First-principles data

Q: What does transition-state theory on r²SCAN+rVV10 give for the reaction MoCl5 → MoCl4* + Cl* at a full inhibitor layer of pyrrole (bound by pyrrole → C4H4N* + ½ H2; 4.6 per nm²) on clean molybdenum (110) surface (1.54 nm² cell, gas at 10 Pa) (remark: not checked against measurements; each molecule is taken to wait as the bound ion; from a constrained structure, not a true saddle; the inhibitors move aside, over an unknown barrier; the top may be a constrained point on the way into the layer; with estimated vibrations)?
A: The log10 of the back-reaction rate constant in s⁻¹ at 400 °C is 1.6.

Q: What does transition-state theory on r²SCAN+rVV10 give for the reaction Ru(tmm)(CO)3 → C7H5O3Ru* + H* (by C-H scission; Ru(tmm)(CO)3 = tricarbonyl(trimethylenemethane)ruthenium) at a full inhibitor layer of aniline (bound by aniline → C6H6N* + ½ H2; 2.0 per nm²) on clean tungsten (110) surface (1.48 nm² cell, gas at 10 Pa) (remark: not checked against measurements; no path to this product was searched; with estimated vibrations)?
A: The log10 of the back-reaction rate constant in s⁻¹ at 250 °C is 1.5.